Calculated properties

## an isolated pair of neutral S and Sr atoms, lowest electronic state found, relative to the separate atoms
scalar-relativistic PBE0 results
remark: not checked against measurements
interaction potential at an internuclear distance of 1.8 Å: 2.297 eV
interaction potential at an internuclear distance of 2 Å: -1.547 eV
interaction potential at an internuclear distance of 2.2 Å: -3.200 eV

## two-atom system of uncharged F and Ne in free space, lowest-energy state found, with respect to the isolated atoms
scalar-relativistic Hartree-Fock results
remark: not checked against measurements
interaction potential at an internuclear distance of 0.3 Å: 961.6 eV
interaction potential at an internuclear distance of 0.35 Å: 663.8 eV
interaction potential at an internuclear distance of 0.4 Å: 467.5 eV
interaction potential at an internuclear distance of 0.45 Å: 334.2 eV
interaction potential at an internuclear distance of 0.5 Å: 241.2 eV
interaction potential at an internuclear distance of 0.6 Å: 130.2 eV

## two-atom system of uncharged Mn and Rh in free space, lowest-energy state found, with respect to the isolated atoms
scalar-relativistic Hartree-Fock results
remark: not checked against measurements
interaction potential at an internuclear distance of 0.6 Å: 1003.0 eV
interaction potential at an internuclear distance of 0.7 Å: 544.8 eV
interaction potential at an internuclear distance of 0.8 Å: 309.7 eV
interaction potential at an internuclear distance of 0.9 Å: 184.3 eV
interaction potential at an internuclear distance of 1 Å: 113.7 eV
interaction potential at an internuclear distance of 1.1 Å: 71.52 eV

## two-atom system of uncharged B and Al in free space, lowest-energy state found, with respect to the isolated atoms
scalar-relativistic ωB97M-V results
remark: not checked against measurements
interaction potential at an internuclear distance of 1.3 Å: 7.244 eV
interaction potential at an internuclear distance of 1.4 Å: 3.962 eV
interaction potential at an internuclear distance of 1.5 Å: 1.683 eV
interaction potential at an internuclear distance of 1.6 Å: 0.161 eV
interaction potential at an internuclear distance of 1.8 Å: -1.389 eV

## two-atom system of uncharged Kr and Ta in free space, lowest-energy state found, with respect to the isolated atoms
scalar-relativistic ωB97M-V results
remark: not checked against measurements; lacks spin-orbit coupling, which matters here
interaction potential at an internuclear distance of 3 Å: 0.166 eV
interaction potential at an internuclear distance of 3.25 Å: 0.070 eV
interaction potential at an internuclear distance of 3.5 Å: 0.016 eV

## two-atom system of uncharged B and Sc in free space, lowest-energy state found, with respect to the isolated atoms
scalar-relativistic CCSD(T) results
remark: not checked against measurements
interaction potential at an internuclear distance of 0.8 Å: 61.18 eV
interaction potential at an internuclear distance of 0.9 Å: 35.58 eV
interaction potential at an internuclear distance of 1 Å: 21.01 eV
interaction potential at an internuclear distance of 1.1 Å: 12.79 eV
interaction potential at an internuclear distance of 1.2 Å: 8.059 eV
interaction potential at an internuclear distance of 1.3 Å: 5.129 eV

## two-atom system of uncharged As and Nb in free space, lowest-energy state found, with respect to the isolated atoms
scalar-relativistic ωB97M-V results
remark: not checked against measurements
interaction potential at an internuclear distance of 0.7 Å: 636.1 eV
interaction potential at an internuclear distance of 0.8 Å: 386.6 eV
interaction potential at an internuclear distance of 0.9 Å: 245.8 eV
interaction potential at an internuclear distance of 1 Å: 159.3 eV
interaction potential at an internuclear distance of 1.1 Å: 103.9 eV
interaction potential at an internuclear distance of 1.2 Å: 67.84 eV

## two-atom system of uncharged Mg and Sb in free space, lowest-energy state found, with respect to the isolated atoms
scalar-relativistic CCSD(T) results
remark: not checked against measurements
interaction potential at an internuclear distance of 0.2 Å: 10869.2 eV
interaction potential at an internuclear distance of 0.25 Å: 6697.8 eV
interaction potential at an internuclear distance of 0.3 Å: 4449.9 eV
interaction potential at an internuclear distance of 0.35 Å: 3106.2 eV
interaction potential at an internuclear distance of 0.45 Å: 1587.1 eV
interaction potential at an internuclear distance of 0.5 Å: 1170.0 eV

## two-atom system of uncharged Ar and Rh in free space, lowest-energy state found, with respect to the isolated atoms
scalar-relativistic MP2 results
remark: not checked against measurements
interaction potential at an internuclear distance of 2.2 Å: -0.100 eV
interaction potential at an internuclear distance of 2.6 Å: 0.219 eV
interaction potential at an internuclear distance of 2.8 Å: 0.114 eV
interaction potential at an internuclear distance of 3 Å: 0.053 eV

## two-atom system of uncharged I and Tl in free space, lowest-energy state found, with respect to the isolated atoms
scalar-relativistic MP2 results
remark: not checked against measurements; lacks spin-orbit coupling, which matters here
interaction potential at an internuclear distance of 1.2 Å: 156.1 eV
interaction potential at an internuclear distance of 1.3 Å: 102.3 eV
interaction potential at an internuclear distance of 1.4 Å: 67.62 eV
interaction potential at an internuclear distance of 1.5 Å: 44.84 eV
interaction potential at an internuclear distance of 1.6 Å: 29.58 eV
interaction potential at an internuclear distance of 1.8 Å: 12.01 eV

## two-atom system of uncharged O and Cl in free space, lowest-energy state found, with respect to the isolated atoms
scalar-relativistic PBE0 results
remark: not checked against measurements
interaction potential at an internuclear distance of 0.1 Å: 10137.0 eV
interaction potential at an internuclear distance of 0.125 Å: 7121.0 eV
interaction potential at an internuclear distance of 0.15 Å: 5264.8 eV
interaction potential at an internuclear distance of 0.2 Å: 3140.4 eV
interaction potential at an internuclear distance of 0.25 Å: 1989.4 eV
interaction potential at an internuclear distance of 0.3 Å: 1315.7 eV

## two-atom system of uncharged Ar and Bi in free space, lowest-energy state found, with respect to the isolated atoms
scalar-relativistic LDA results
remark: not checked against measurements
interaction potential at an internuclear distance of 0.3 Å: 8633.2 eV
interaction potential at an internuclear distance of 0.35 Å: 5830.0 eV
interaction potential at an internuclear distance of 0.4 Å: 4048.2 eV
interaction potential at an internuclear distance of 0.45 Å: 2882.6 eV
interaction potential at an internuclear distance of 0.5 Å: 2110.8 eV
interaction potential at an internuclear distance of 0.6 Å: 1211.6 eV

## two-atom system of uncharged Cu and Cd in free space, lowest-energy state found, with respect to the isolated atoms
scalar-relativistic LDA results
remark: not checked against measurements
interaction potential at an internuclear distance of 0.3 Å: 8693.5 eV
interaction potential at an internuclear distance of 0.35 Å: 5834.1 eV
interaction potential at an internuclear distance of 0.4 Å: 4057.5 eV
interaction potential at an internuclear distance of 0.45 Å: 2926.2 eV
interaction potential at an internuclear distance of 0.5 Å: 2104.3 eV
interaction potential at an internuclear distance of 0.6 Å: 1104.2 eV

## an isolated pair of neutral Ne and Re atoms, lowest electronic state found, relative to the separate atoms
scalar-relativistic ωB97M-V results
remark: not checked against measurements
interaction potential at an internuclear distance of 0.25 Å: 7169.5 eV
interaction potential at an internuclear distance of 0.3 Å: 4597.4 eV
interaction potential at an internuclear distance of 0.35 Å: 3055.2 eV
interaction potential at an internuclear distance of 0.4 Å: 2114.4 eV
interaction potential at an internuclear distance of 0.45 Å: 1509.6 eV
interaction potential at an internuclear distance of 0.5 Å: 1098.1 eV

## two-atom system of uncharged N and Pb in free space, lowest-energy state found, with respect to the isolated atoms
scalar-relativistic CCSD(T) results
remark: not checked against measurements; lacks spin-orbit coupling, which matters here; less sure, as one determinant describes the pair poorly
interaction potential at an internuclear distance of 2 Å: -2.060 eV

## two-atom system of uncharged Ne and K in free space, lowest-energy state found, with respect to the isolated atoms
scalar-relativistic r2SCAN results
remark: not checked against measurements
interaction potential at an internuclear distance of 2.6 Å: 0.111 eV
interaction potential at an internuclear distance of 2.8 Å: 0.066 eV
interaction potential at an internuclear distance of 3 Å: 0.044 eV